DFT results

## Cd3S2Te (space group Fdd2), (010) surface, 12.8 Å film
HSE06 results
computed bandgap energy: 2.2 eV

## tetragonal BiSn₂Ga₂ (space group I4/mmm, #139), (101) facet, 11.2 Å thick film
WC results
computed bandgap energy: 0.0 eV

## AuGaSe2 (space group P42/m), (101) surface, 8.8 Å film
HSEsol results
computed bandgap energy: 3.0 eV

## IrCo4Al5 (space group Cmmm), (100) surface, 8.1 Å film
LDA results
computed bandgap energy: 0.0 eV

## VMoC₂, (10-10) slab, around 10 Å in thickness
HISS results
computed bandgap energy: 0.0 eV

## orthorhombic PdTiSi (space group Pnma, #62)
PBEsol+DMFT results
computed bandgap energy: 0.0 eV

## tetragonal MnBa₂O₄ (space group I4/mmm, #139), (001) facet, 13.1 Å thick film
HSE06 results
remark: not the ground state; doubtful
computed bandgap energy: 0.5 eV

## Ca3Mg2Ag (space group P4/mmm), (110) surface, 7.9 Å film
HSE06 results
computed bandgap energy: 0.0 eV

## PdRhScMg, (110) slab, ≈11 Å thick, Mg → Ag substitution at the outermost Mg sites
HISS results
computed bandgap energy: 0.0 eV

## Ga₆Ir₄Y, (001) slab, slab thickness of about 9 Å, indexed in the ordered cell, Ga atoms nearest the surface replaced with Cd
HSE06 results
computed bandgap energy: 0.0 eV

## Sb2Te3 (space group P-3m1)
r2SCAN+rVV10 results
computed bandgap energy: 0.4 eV
observed: Sb2Te3 (tetradymite, R-3m): band gap = 0.3 eV (298 K)

## trigonal PbMg₂S₃ (space group P-3m1, #164), (11-20) facet, 9.5 Å thick film
HSE06 results
computed bandgap energy: 1.5 eV

## trigonal In₂AuPd (space group P-3m1, #164), (10-10) facet, 10.9 Å thick film
HSE06 results
computed bandgap energy: 0.0 eV

## Au₃Pd₈, (100) slab, approximately 8 Å thick, {510} in cubic notation, with nickel replacing the outermost palladium
HSEsol results
computed bandgap energy: 0.0 eV

## rhombohedral AgPt₂B (space group R3m, #160)
HSE06 results
computed bandgap energy: 0.0 eV

## monoclinic Ni₆PdFe₃ (space group P2₁/m, #11), (010) facet, 8.1 Å thick film
PBEsol results
computed bandgap energy: 0.0 eV

## cubic ZnRhRuV (space group F-43m, #216), (110) facet, 6.3 Å thick film
HSE06 results
computed bandgap energy: 0.0 eV

## tetragonal La₂NBi (space group P4/nmm, #129), (100) facet, 9.5 Å thick film
HSE06 results
computed bandgap energy: 0.9 eV

## tetragonal ZnAg₄Ca₅ (space group P4/mmm, #123), (101) facet, 7.2 Å thick film
HSE06 results
computed bandgap energy: 0.0 eV

## orthorhombic AlInO₃ (space group Cmc2₁, #36)
r2SCAN+D3(BJ) results
computed bandgap energy: 3.1 eV

## rhombohedral SnPd₅ (space group R32, #155)
rev-vdW-DF2 results
computed bandgap energy: 0.0 eV

## orthorhombic SnGeTe₃ (space group Ima2, #46), (010) facet, 6.3 Å thick film
HSE12 results
computed bandgap energy: 0.0 eV

## Mg2BN2Br, (010) film, about 10 Å thick, with P for the outermost B
HISS results
computed bandgap energy: 3.3 eV

## SrMgAl2Si2 (space group P-3m1)
PBEsol results
computed bandgap energy: 0.0 eV

## Rb2YScS4, (11-20) film, about 8 Å thick
HSE06 results
computed bandgap energy: 3.3 eV

## tetragonal BiAgBa (space group P4/nmm, #129), (100) facet, 10.0 Å thick film
HISS+SOC results
remark: doubtful: the gap is so narrow that the bands may be crossed or inverted
computed bandgap energy: 0.1 eV

## tetragonal Rh₂MnSb, (100) facet, 6.1 Å thick film
HSE06 results
computed bandgap energy: 0.0 eV

## ZrIr4Sn6, (001) film, about 10 Å thick (on the ordered crystal's own axes), with Si for the outermost Sn
r2SCAN results
computed bandgap energy: 0.0 eV

## tetragonal Al₂In₃AsSb₄ (space group I-4m2, #119), (100) facet, 4.5 Å thick film
PBEsol results
computed bandgap energy: 0.5 eV

## Sb4SeS2Te3 (space group Cm)
HSE06+D3(BJ) results
computed bandgap energy: 0.6 eV

## tetragonal RuSrPF (space group P4/nmm, #129), (100) facet, 6.0 Å thick film
PBEsol+DMFT results
computed bandgap energy: 0.0 eV

## orthorhombic Mn₆V₅Ge (space group Cmmm, #65), (010) facet, 6.0 Å thick film
r2SCAN+rVV10 results
remark: doubtful
computed bandgap energy: 0.0 eV